Formula & Space group & Functional & Result \\
\hline
Li5 O6 Pu1 & C2/m, no. 12 & r2SCAN shifted to the HSE06 gap & refractive index at 589 nm for light polarized nearly perpendicular to the ab plane 2.24; refractive index along the b axis at 589 nm 2.25; refractive index at 589 nm in a direction 3° from the a axis 2.26 \\
KSr3Br7 & Cmcm & r2SCAN+rVV10 shifted to the HSE06 gap & refractive index along the a axis at 589 nm 1.74; refractive index along the b axis at 589 nm 1.74; n (E ∥ c, λ = 589 nm) 1.75 \\
La3 Np1 O8 Rb3 & R$\bar{3}$m, no. 166 & r2SCAN shifted to the HSE06 gap & refractive index for 589 nm light polarised normal to the c axis 1.87; n (E ∥ c, λ = 589 nm) 1.75 \\
Br4 Na1 Rh1 & C2/m, no. 12 & r2SCAN+rVV10 shifted to the HSE06 gap & refractive index at 14° from [001] at a wavelength of 589 nm 2.38; refractive index at 589 nm in a direction 27° from the a axis 2.53; refractive index along the b axis at 589 nm 2.55 \\